Calculated properties

| crystal | space group | system | method | remark | result |
|---|---|---|---|---|---|
| Mg1 Rh2 Y2 | No. 71 | at a pressure of 3 GPa | r2SCAN+SOC | - | average volume per atom 20.2 Å^3/atom |
| I1 La3 O4 | No. 123 | - | DD-PBE0+SOC | - | calculated E_gap 4.59 eV |
| Ni3PtSi8 | Pm-3m | - | PET-OMAD-S (machine-learned potential) | - | Hill-averaged shear modulus GH 36.21 GPa; Hill Young's modulus EH 100.5 GPa; maximum phonon frequency at Γ (simulation cell) 414.3 cm^-1; energy of mixing ΔE_mix (reference states: NiSi2 and PtSi2, both in space group Fm-3m) 15.33 meV per atom; Poisson's ratio (Hill) 0.388; polycrystalline P-wave velocity 5.765 km s⁻¹ |
| C6 Ta1 Ti5 | No. 164 | - | GGA-PBEsol | - | ab-plane electron-phonon resistivity at 300 K 20.14 μΩ·cm; c-axis ρe-ph at 300 K 17.77 μΩ·cm; EPC constant λ 0.386; electronic MFP λe (T = 300 K) 8.598 nm |
| Al4 Cu1 La2 Pd1 | No. 38 | - | GGA-PBEsol | without LO-TO splitting | highest phonon wavenumber at q = 0 (without LO–TO splitting) 350 cm^-1 |
| Mg2 Pb2 S3 Se1 | No. 25 | - | AM05 | - | electron effective mass m* 0.47 m0 |
| Rh1 V5 Zn2 | No. 115 | - | HSE | doubtful: it includes the strain energy of another functional's geometry | E_form -0.15 eV atom⁻¹ |
| AuCoPd2As2 | P-4m2 | - | HISS | - | net spin moment 0.41 μB per atom |
| Ag2 F6 Ga1 Li1 | No. 225 | at the lattice parameters of K2LiGaF6 | HSE | - | calculated lowest direct band-gap energy E_dir 4.639 eV |
| As4 Li6 Lu1 Y1 | No. 12 | (100) in-plane biaxial strain of +3% | r²SCAN | - | average volume per atom 18.0 Å^3/atom |
| NaK2OCl | P4/mbm | - | r²SCAN | doubtful | lowest q = 0 optical phonon frequency ν_opt (minus sign if imaginary) 13.41 cm^-1; one-third of the trace of the high-frequency dielectric tensor 2.596; n∞ (orientational average) 1.611 |
| Al1 Fe3 V2 | No. 123 | - | GGA-PBEsol | - | average volume per atom 11.3 Å^3/atom |